Task: estimate the r2SCAN ΔSCF on r2SCAN+rVV10 geometries result for a surface Al atom (bonded to 3 O, and to Cl of the adsorbate; 0.3 Å above the adsorbate-free surface's top heavy atom) beside intact adsorbed BCl3 on bare α-Al2O3(0001) (coverage 0.73 per nm²) (remark: its lab check passed, but had no case like this; at best metastable, as a reacted form is lower; a bond of the surface opens).
Answer: Al 2p3/2 relative binding energy (substrate line set to zero) 0.28 eV, initial-state component of the Al 2p3/2 binding energy shift with respect to the substrate line -0.03 eV and relaxation contribution to the Al 2p3/2 chemical shift with respect to the substrate peak 0.31 eV